{"formula": "ordered Ge1.75Si1.25C", "sg": "No. 1", "case": "B(C) center (site 1 of 4), site fraction 1/8", "xc": "DFT-r2SCAN", "substitution energy [eV]": -1.48}
{"formula": "Y2C2Se", "sg": "P-1", "case": "O substituting for C (site 2 of 2), 1 in 12", "xc": "DFT-PBEsol", "substitution energy [eV]": -3.05}
{"formula": "SrAg2S2", "sg": "No. 164", "case": "Pb(Sr) center, site fraction 1/9", "xc": "WC", "remark": "doubtful: it includes the strain energy of another functional's geometry", "substitution energy [eV]": 3.51}
{"formula": "ilmenite-type ZnSnO3", "sg": "R-3", "case": "Cr substituting for Sn, 1 in 8", "xc": "SOGGA11", "remark": "doubtful: it includes the strain energy of another functional's geometry", "substitution energy [eV]": 0.09}
{"formula": "Na3NbS2Se2", "sg": "No. 42", "case": "P(Se) center, site fraction 1/8", "xc": "DFT-HSE06", "substitution energy [eV]": 2.71}
{"formula": "ScRh6P4", "sg": "P-6", "case": "Ag substituting for Rh (11-fold site), 1 in 18", "xc": "DFT-r2SCAN", "substitution energy [eV]": 1.93}
{"formula": "thortveitite-type Sc2Ge2O7", "case": "Re(Ge) center, site fraction 1/6", "xc": "DFT-r2SCAN", "remark": "doubtful: two programs disagree under PBEsol", "substitution energy [eV]": 3.19}
{"formula": "Ga2AlAs3", "sg": "I-4m2", "case": "Sn substituting for Ga, under -1.2% of biaxial strain in the (001) plane, 1 in 10", "xc": "SCAN", "remark": "doubtful: it includes the strain energy of another functional's geometry", "substitution energy [eV]": 1.78}
{"formula": "NbMn4In", "sg": "No. 216", "case": "Pb(In) center, site fraction 1/4", "xc": "DFT-r2SCAN", "remark": "doubtful", "substitution energy [eV]": 0.06}
{"formula": "MoO3-II", "sg": "P21/m", "case": "Bi substituting for Mo, 1 in 8", "xc": "DFT (LDA)", "remark": "doubtful: it includes the strain energy of another functional's geometry", "substitution energy [eV]": 7.96}
{"formula": "RbKAg2Te2", "sg": "No. 164", "case": "Co(Ag) center, site fraction 1/8", "xc": "DFT-r2SCAN", "substitution energy [eV]": 1.19}
{"formula": "X1-Lu2SiO5", "case": "Nb(Lu) center (site 2 of 2), site fraction 1/8", "xc": "mBEEF", "remark": "doubtful: it includes the strain energy of another functional's geometry", "substitution energy [eV]": 4.66}
{"formula": "Co5NiS8", "sg": "No. 216", "case": "Cu(Ni) center, site fraction 1/4", "xc": "DFT-HSE06", "remark": "doubtful: the cells may be in different spin or electronic states, so their differences needn't come from the stated change", "substitution energy [eV]": -0.72}
{"formula": "Ag8Sn3", "sg": "C2/m", "case": "Ga substituting for Sn (next to 11 Ag and 1 Sn), 1 in 9", "xc": "DFT-HSE06", "remark": "doubtful: it includes the strain energy of another functional's geometry", "substitution energy [eV]": -0.05}
{"formula": "B20 NiSi", "sg": "No. 198", "case": "W(Si) center, site fraction 1/16", "xc": "PET-MAD-S 1.6 (machine-learned potential)", "substitution energy [eV]": 0.03}
{"formula": "Cd7Se6Te", "sg": "R3m", "case": "Bi substituting for Cd (site 5 of 7), 1 in 21", "xc": "DFT-r2SCAN", "substitution energy [eV]": 2.24}
{"formula": "wolframite-type NiMoO4", "case": "Rh(Ni) center, site fraction 1/4", "xc": "DFT-HSE06", "remark": "not the ground state; doubtful: it includes the strain energy of another functional's geometry", "substitution energy [eV]": 2.25}
{"formula": "BaPt2Cd4", "sg": "No. 136", "case": "Hg(Cd) center, site fraction 1/16", "xc": "DFT (LDA)", "remark": "doubtful: it includes the strain energy of another functional's geometry", "substitution energy [eV]": -0.05}
{"formula": "Ta2PdS6", "sg": "No. 12", "case": "In(Pd) center, site fraction 1/5", "xc": "DFT (LDA)", "remark": "doubtful: it includes the strain energy of another functional's geometry", "substitution energy [eV]": 0.59}
{"formula": "Cu2CdSnS2Se2", "sg": "No. 42", "case": "Ga(Sn) center, site fraction 1/4", "xc": "DFT (LDA)", "remark": "doubtful: it includes the strain energy of another functional's geometry", "substitution energy [eV]": -0.70}
{"formula": "Y2Pd9Te", "sg": "No. 123", "case": "Pt(Pd) center (site 2 of 4), site fraction 1/36", "xc": "PET-OMat-S (machine-learned potential)", "substitution energy [eV]": -0.21}
{"formula": "Fe3Co4Pt3Ni2", "sg": "No. 6", "case": "Cu(Ni) center (13-fold site), site fraction 1/6", "xc": "DFT-PBEsol", "substitution energy [eV]": 0.21}
{"formula": "Ba2CuSi2O7", "sg": "P-421m", "case": "Bi substituting for Si, 1 in 8", "xc": "DFT-PBEsol", "substitution energy [eV]": 7.56}
{"formula": "In2Al2AsSb3", "sg": "No. 8", "case": "P(As) center (next to 3 Al and 1 In), site fraction 1/6", "xc": "r2SCAN+D3(BJ)-ATM", "remark": "doubtful: it includes the strain energy of another functional's geometry", "substitution energy [eV]": 0.17}